Simulation summary

crystal & space group & functional & result \\
\hline
Sc$_{12}$Ni$_{6}$Ag & Im$\bar{3}$, #204 & DFT-r2SCAN & mean Bader basin volume (Sc) 14.2 Å³; mean Bader basin volume (Ni) 24.3 Å³; mean Bader basin volume (Ag) 38.4 Å³ \\
FrYbCoSe$_{3}$ & Cmcm, #63 & r2SCAN+rVV10 & mean Bader basin volume (Fr) 41.2 Å³; mean Bader basin volume (Yb) 15.1 Å³; mean Bader basin volume (Co) 13.7 Å³; mean Bader basin volume (Se) 35.5 Å³ \\
CoPtZnAl & F$\bar{4}$3m, #216 & DFT-r2SCAN & mean Bader basin volume (Co) 13.4 Å³; mean Bader basin volume (Pt) 23.2 Å³; mean Bader basin volume (Zn) 10.5 Å³; mean Bader basin volume (Al) 5.4 Å³ \\
CrI$_{2}$F$_{2}$ & Cmmm, #65 & r2SCAN+U+rVV10 & mean Bader basin volume (Cr) 9.5 Å³; mean Bader basin volume (I) 39.5 Å³; mean Bader basin volume (F) 14.6 Å³ \\